ε-nickel nitride, Pt(Ni), 1 in every 18 substituted
functional: DFT-HSE06
density of states within about 0.4 eV of the Fermi energy: 0.373 states/eV per atom

ZrRuAl (P31m, No. 157), Cd(Al), 1 in every 9 substituted
functional: r2SCAN+SOC
density of states within about 0.4 eV of the Fermi energy: 0.664 states/eV per atom